We ran HISS on interstitial aluminum in α-aluminum oxide (spin state with total moment 1 μB for defect charge 0 and 0 μB for defect charge -1, metastable form of the defect at charge -1) and found that its mass-weighted displacement ΔQ between the charge states (0/-1) is 2.19 amu^½ Å and its largest displacement of an atom between the charge states (0/-1) is 0.24 Å.